Computed values

With DFT-r2SCAN, we obtain for intermetallic SrZnAl₃ in I4mm an elastic stiffness constant C11 of 117 GPa, an elastic stiffness constant C12 of 28.7 GPa, an elastic stiffness constant C13 of 34.9 GPa, an elastic stiffness constant C33 of 124 GPa, an elastic stiffness constant C44 of 59.6 GPa and an elastic stiffness constant C66 of 46.5 GPa.
With DFT-r2SCAN, we obtain for intermetallic Sr₄Pt₃Ga in Pmm2 a volume-normalised absorption cross-section of a small spherical particle in water over 400–700 nm of 20 μm²/μm³ and a volume-normalised absorption cross-section of a small spherical particle in water over 700–1350 nm of 8.6 μm²/μm³.
With r2SCAN+rVV10, we obtain for CuK₅O₂Se in P4/mmm an in-plane (ab) hole effective mass of 3.6 m0 and a mh* along c of 19 m0.
With DFT-r2SCAN, we obtain for yttrium nickel boride (YNi₂B) in P6₂22 a volume-normalised absorption cross-section of a small spherical particle in water over 400–700 nm of 15 μm²/μm³ and a volume-normalised absorption cross-section of a small spherical particle in water over 700–1350 nm of 4.8 μm²/μm³.